At the r2SCAN+rVV10 level, a ferroelectric Pca2_1 Hf$_{0.5}$Zr$_{0.5}$O$_2$(001) film sandwiched between Mo(110) electrodes under short-circuit conditions (8 cation planes thick, ordered alloy, bcc Mo strained to fit the film, abrupt single-domain model, polarization counted from cubic fluorite, polarized from bottom to top, with one added O atom between cation planes 5 and 6 from the bottom, one per 79 Å², neutral cell) (remark: not checked against measurements; the added atom left the layer that it was put in; the defect may be spread over several sites) shows a defect-induced change in total Bader electron population of the bottom electrode's host atoms of -0.18, an excess Bader electron count due to the defect, summed over the top electrode's own atoms of -0.33 and a Bader charge of the added O of -1.30 e. According to r2SCAN+rVV10, a shorted HfO$_2$-based FeCAP (Pca21 phase, (001) orientation) with CoSi$_2$(001) electrodes terminated by cobalt (8 cation planes thick, fluorite-type CoSi2 strained to fit the film, abrupt single-domain model, polarization counted from cubic fluorite, polarized from bottom to top, with one O moved from the film's outermost layer into the electrode at the top interface, one per 52 Å², neutral cell) (remark: not checked against measurements; the electrode is strained by up to 5.6%) has a defect-induced change in total Bader electron population of the bottom electrode's host atoms of 0.08, an excess Bader electron count due to the defect, summed over the top electrode's own atoms of -0.84, a Bader charge on the moved O atom of -1.58 e and a z-depth of the moved O relative to the electrode's first metal plane (positive into the electrode) of 2.73 Å.